Computed values

Crystal; Space group; Case; Functional; Remark; Result
NbAlBaO5; C2/c, no. 15; Er atom occupying a Ba lattice site (ErBa); r2SCAN with HSE06 band edges; further charges may be stable; full width at half maximum of the emission band at 300 K for hole capture at charge 0 0.62 eV
Bi25GaO39; P1; O vacancy, site 1a at 0.97 0.59 0.1; r2SCAN with HSE06 band edges; further charges may be stable; full width at half maximum of the emission band at 300 K for hole capture at charge 0 0.55 eV
Zr3Ba4O10; I4/mmm, no. 139; Ba-site vacancy (VBa), on the 4e position, fractional coordinates 0, 0, 0.3; r2SCAN with HSE06 band edges; further charges may be stable; emission linewidth at 300 K for electron capture by the -1 charge state 0.68 eV
defect chalcopyrite zinc gallium telluride; -; Ga on the Zn site (GaZn); r2SCAN+rVV10 with HSE06 band edges; -; full width at half maximum of the emission band at 300 K for hole capture at charge -1 0.32 eV
zinc telluride; P63mc, no. 186; Te on the Zn site (TeZn), Wyck. 2b, frac. coords. 1/3 2/3 0.75; r2SCAN+rVV10 with HSE06 band edges; further charges may be stable; full width at half maximum of the emission band at 300 K for hole capture at charge -2 0.32 eV
barium germanate; P212121, no. 19; K atom occupying a Ba lattice site (KBa); r2SCAN with HSE06 band edges; -; emission linewidth at 300 K for electron capture by the 0 charge state 0.69 eV
YCaLiBr6; P-31c, no. 163; Na atom occupying a Ca lattice site (NaCa); r2SCAN+rVV10 with HSE06 band edges; further charges may be stable; emission linewidth at 300 K for electron capture by the 0 charge state 0.60 eV
Ca6SnO8; Fm-3m; Ca vacancy; r2SCAN with HSE06 band edges; further charges may be stable; emission linewidth at 300 K for electron capture by the -1 charge state 0.57 eV